Crystal  Case  Theory  Sphere-integrated magnetic moment on the Se after 14.73 fs [Bohr magnetons]  Sphere-integrated magnetic moment on the Se after 34.99 fs [Bohr magnetons]  Sphere-integrated magnetic moment on the Se after 59.7 fs [Bohr magnetons]  Sphere-integrated magnetic moment on the Se after 100.56 fs [Bohr magnetons]  Sphere-integrated magnetic moment on the Se after 142.56 fs [Bohr magnetons]  Sphere-integrated magnetic moment on the Se after 190.56 fs [Bohr magnetons]
monolayer of WSe2  recoil ejection of Se from the surface, kick 25° from the outward normal at a random open azimuth to the Se atom, which has 3 Se-W bonds to the surface and is outermost, 1.51 nm² cell at 0 K, one trajectory after a recoil of 6.472 eV  r²SCAN molecular dynamics  0.00  0.00  0.10  0.93  1.02  1.07